DFT results

With HSE06 hybrid DFT, we obtain for C on O's site with added H near the interface of amorphous HfO2 on amorphous In3GaZn2O8 (0.5 Å into the amorphous In3GaZn2O8 from interface 1) (remark: one site in one model; one charge is only metastable; the passivant doesn't stay bonded at the defect; includes a wider rearrangement of the stack; this method missed its lab check) an Et − Ev (+3/+2), a-In3GaZn2O8 of 3.49 eV. With r2SCAN meta-GGA, we obtain for O-site N near the a-Al2O3/a-In3GaZn2O8 interface (2.4 angstroms inside the In3GaZn2O8 (amorphous) from interface 1) (remark: one site in one model; one charge is only metastable; the glass itself may hold the carrier; the same calculation in HSE06 missed its lab check) an Et − Ev (0/-1), a-In3GaZn2O8 of 1.22 eV.